DFT results

With HSE06, we obtain for TeSe [P1, #1] a calculated energy gap of 1.0 eV. In the lab, Se0.5Te0.5 (alloy, P3121) shows an optical gap of 0.75 eV (approximate, nominal composition, optical absorption).

Calculations on TmNi2Ge2 [I4/mmm, #139] with r2SCAN (remark: 4f moments left out) yield a net spin moment of 0.0 μB per atom.

With r2SCAN, we obtain for the (010) surface of M'-TmTaO4 (remark: 4f levels left out) a VBM depth below vacuum of 8.0 eV.

Calculations on Zr7C2N6 [P4_332, #212] with PBEsol yield a B0 of 226 GPa.

With the study of a defect (r2SCAN+rVV10, against HSE06's band edges), we obtain for N on O's site in CO2 [Cmce] a defect formation energy at mid-gap under the most favorable growth conditions of 3.84 eV.

Calculations on CeFeGe2 [Immm] with r2SCAN yield a D_calc of 7.47 g/cm³, a decomposition energy (negative if stable) of 98 meV per atom, a crystal binding energy relative to isolated atoms of 4.55 eV/atom and a DOS at the Fermi level of 0.67 per eV per atom.

Calculations on CsPt2Te3 [P-3m1, #164] with r2SCAN+rVV10 yield an atomic volume of 33 Å³ per atom.

Calculations on YBiAl2O6 [Pmn2_1, #31] with r2SCAN yield a net spin moment of 0.0 μB per atom.